DFT results

At the r2SCAN+rVV10//rev-vdW-DF2 level, Si<sub>2</sub>H<sub>6</sub>* + Cl* → SiH<sub>3</sub>SiH<sub>2</sub>* + HCl* on Ru(0001) predosed to 5.9 Cl per nm² (1.02 nm² cell) (remark: the same calculation in rev-vdW-DF2 missed its lab check on clean surfaces' barriers; an adsorbate has partly split; it may split as it lands; the barrier may be too high, as the path starts above the reactants' lowest state; a lower path, on which other bonds change too, may exist; the barrier may be too low, as DFT didn't follow the whole path) shows an activation barrier from the separately adsorbed reactants of 1.96 eV.

According to rev-vdW-DF2, the reaction Mo(C6H6)2* + O* → Mo(C6H6)* + cyclo[CH(O)CHCHCHCHCH]* on Mo(110) precovered with 4.6 O per nm² (1.75 nm² cell) (remark: this method missed its lab check on clean surfaces' barriers; the path may rise further; only an estimate, as no saddle converged) has an activation barrier from the separately adsorbed reactants of 1.30 eV.